rhombohedral NbTiC2 in R-3m, rhombohedral, (10-10) surface, film 3.6 angstroms in thickness; DFT-PBE; average DOS within approximately ±0.2 eV of the Fermi level: 0.385 states/eV per atom
orthorhombic AuLa in Cmcm, orthorhombic, (010) surface, film 22.7 angstroms in thickness; DFT-PBE; average DOS within approximately ±0.2 eV of the Fermi level: 0.868 states/eV per atom
FeB-type HfSi, (100) surface, film 3.4 angstroms in thickness; DFT-r2SCAN; average DOS within approximately ±0.2 eV of the Fermi level: 0.732 states/eV per atom
FeCo4 in C2/m, (100) surface, 10.7 Å film; DFT-PBEsol; average DOS within approximately ±0.2 eV of the Fermi level: 1.006 states/eV per atom; near-EF spin polarization: -63.61 %; maximum spin magnetic moment on a single atom: 2.601 Bohr magnetons
monoclinic ReWS4 in Cm, monoclinic, ultrathin sheet, number of layers: 2; LDA+SOC; average DOS within approximately ±0.2 eV of the Fermi level: 0.444 states/eV per atom
trigonal ordered Sn0.5Ge0.5 in P-3m1, trigonal, (10-10) surface, hydrogen-terminated film, 7.4 Å thick; DFT-PBEsol; average DOS within approximately ±0.2 eV of the Fermi level: 0.059 states/eV per atom; excess energy per unit surface area vs. the bulk and free H2 molecules: 0.257 J m-2
orthorhombic Sn2Nb in Fddd, orthorhombic, (010) surface, film 5.0 angstroms in thickness; DFT-PBE; average DOS within approximately ±0.2 eV of the Fermi level: 0.724 states/eV per atom
CdAg, (11-20) slab, film thickness ~8 Å; revPBE (remark: doubtful); average DOS within approximately ±0.2 eV of the Fermi level: 0.457 states/eV per atom
monoclinic CuBr2 in C2/m, monoclinic; PBE+D3(BJ); average DOS within approximately ±0.2 eV of the Fermi level: 0.661 states/eV per atom; Fermi-surface average of vF: 3.550 10⁵ m/s
orthorhombic W3VTa2 in Cmmm, orthorhombic; DFT-PBE; average DOS within approximately ±0.2 eV of the Fermi level: 0.763 states/eV per atom
orthorhombic WTaS4 in Pmma, orthorhombic, ultrathin sheet, 1-layer-thick film; PBE+D3(BJ); average DOS within approximately ±0.2 eV of the Fermi level: 0.411 states/eV per atom
HfVSe4 in C2/m; DFT-PBE; average DOS within approximately ±0.2 eV of the Fermi level: 0.447 states/eV per atom; near-EF spin polarization: 70.51 %; maximum spin magnetic moment on a single atom: 1.608 Bohr magnetons
orthorhombic Sn8CuAu in C222, orthorhombic, (010) surface, film 18.3 angstroms in thickness; DFT-PBE (remark: doubtful); average DOS within approximately ±0.2 eV of the Fermi level: 0.504 states/eV per atom
cubic Ir3Mo in Pm-3m, cubic, (111) surface, film 8.9 angstroms in thickness; LDA (VWN); average DOS within approximately ±0.2 eV of the Fermi level: 0.714 states/eV per atom
orthorhombic NiSi in Pmmn, orthorhombic, (001) surface, film 18.7 angstroms in thickness; RPBE; average DOS within approximately ±0.2 eV of the Fermi level: 0.391 states/eV per atom
cubic NiNbSi in F-43m, cubic, (110) surface, film 6.0 angstroms in thickness; DFT-PBEsol; average DOS within approximately ±0.2 eV of the Fermi level: 0.557 states/eV per atom
rhombohedral InBAsBi in R3m, rhombohedral, (11-20) surface, film 6.2 angstroms in thickness; DFT-r2SCAN (remark: doubtful); average DOS within approximately ±0.2 eV of the Fermi level: 0.190 states/eV per atom
hcp Hf in P63/mmc, (10-10) surface, 5.5 Å film; DFT-PBE; average DOS within approximately ±0.2 eV of the Fermi level: 1.454 states/eV per atom
VO2(R); DFT (LDA); average DOS within approximately ±0.2 eV of the Fermi level: 0.785 states/eV per atom
RuCoNi in P21/m; vdW-DF; average DOS within approximately ±0.2 eV of the Fermi level: 1.462 states/eV per atom; near-EF spin polarization: -15.75 %; maximum spin magnetic moment on a single atom: 0.996 Bohr magnetons
monoclinic ordered Cs0.5Rb0.5 in P21/m, monoclinic, (010) surface, film 12.6 angstroms in thickness; DFT-PBEsol (remark: doubtful: the k-mesh, or the interpolation on it, may be too coarse); average DOS within approximately ±0.2 eV of the Fermi level: 1.055 states/eV per atom
Cu in Fm-3m; DFT-PBE; average DOS within approximately ±0.2 eV of the Fermi level: 0.304 states/eV per atom; Fermi-surface average of vF: 10.91 10⁵ m/s
YTiGe in P4/nmm, (100) surface, 10.0 Å film; DFT-PBEsol; average DOS within approximately ±0.2 eV of the Fermi level: 1.292 states/eV per atom
tetragonal NiRuSi4 in P4/mmm, tetragonal; r²SCAN+rVV10; average DOS within approximately ±0.2 eV of the Fermi level: 0.341 states/eV per atom